Calculated properties

clean NiSi(010) surface (indexed in Pnma with b as the shortest axis), surface Ni atom (bonded to 4 Si, and to F of the adsorbate; 0.1 Å above the adsorbate-free surface's top heavy atom) beside intact adsorbed SF4, coverage 0.89 per nm² by RPBE ΔSCF on r²SCAN+rVV10 geometries (remark: its lab check passed, but had no case like this; the thin slab distorts; the surface is metastable, as it has a lower form; its calibration, in a metal, may not carry over; at best metastable, as a reacted form is lower) -> binding energy of the Ni 2p3/2 photoemission line (zero at the Fermi level, calibrated using one measured line) 852.76 eV